DFT results

compound, symmetry, system, theory, average outward breathing displacement of the defect's nearest neighbours [Å], largest host-atom relaxation distance [Å]
In4CuAu, No. 123, "neutral point defect Vac_{Au}, 24-atom simulation cell", r2SCAN, -0.117, 0.117
Pd8MgCa3, No. 8, "neutral point defect Mg_{Pd} (site 3 of 4), 36-atom simulation cell", r2SCAN, -0.067, 0.117
ordered Ga0.75Al0.25N, No. 160, "neutral point defect Vac_{Ga} (site 2 of 3), 32-atom simulation cell", HSE06, 0.197, 0.258
Ba2CuGeSi2, Fmmm, "neutral Cu vacancy, 24-atom cell", r2SCAN, 0.105, 0.125